Calculated properties

SevenNet-0+D3(BJ) (machine-learned potential) run on rhombohedral BaSrSe2O6 [R-3] finished: V/N = 18.2 Å³/atom
DFT (LDA) run on trigonal HfTiSe2Te2 [P3m1], -2% biaxial strain in the (0001) plane finished: V/N = 23.5 Å³/atom
TPSS run on CaF2-type PtGa2, +1% uniaxial strain along [001] finished: electronic density of states near the Fermi level (within about 0.2 eV) = 0.386 states/eV per atom, average Fermi velocity = 10.44 10⁵ m/s, strain energy = 0.200 meV per atom, tension-positive uniaxial stress = 0.345 GPa
SCAN run on hexagonal ordered Ta0.75Nb0.25N [P-6m2] finished: electronic density of states near the Fermi level (within about 0.2 eV) = 0.037 states/eV per atom
DFT-PBEsol run on zinc-blende BeO, +3% biaxial strain in the (001) plane, other dimensions held finished: direction-averaged optical dielectric constant = 3.155, static refractive index n(0) averaged over directions = 1.776, birefringence n∥ − n⊥ relative to the optic axis = -0.004 [lab value: unstrained BeO (P63mc): electronic permittivity 2.95 (square of refractive index), size of the birefringence 0.014 (single crystal); unstrained BeO (bromellite (wurtzite type), P63mc): refractive index 1.719 (at 589 nm)]
DFT-PBEsol run on Cu2InGaO4 [Pnnm] finished: bulk modulus K = 149 GPa
MACE-MPA-0 (machine-learned potential) run on orthorhombic Hf3TiIn [Imm2], +1% uniaxial strain along [100] finished: V/N = 21.3 Å³/atom
DFT-r2SCAN run on hexagonal CsCuTe [P63/mmc] finished: V/N = 33.7 Å³/atom
DFT-HSE06 run on monoclinic Ba2Cu [C2/m] finished: calculated electronic band gap = 0.00 eV
r2SCAN+D3(BJ) run on monoclinic AlBiSe [P21/m], -1.2% uniaxial strain along [010] finished: distance from selenium to the furthest atom in its first coordination sphere = 2.474 angstrom, average strain perpendicular to the loading direction = 0.354 %
DFT (LDA) run on hexagonal KNaS [P63/mmc] (remark: doubtful: it relaxed to a cell whose proportions differ from the given one's by over 8%) finished: hole eff. mass (directional harmonic avg.) = 0.630 m₀, Hill-averaged shear modulus GH = 17.53 GPa, Young's modulus (Voigt–Reuss–Hill average) = 42.78 GPa, second-order elastic constant C11 = 70.82 GPa, second-order elastic constant C12 = 25.70 GPa
EAM (force field) run on TiMo2 [Fd-3m] finished: V/N = 17.6 Å³/atom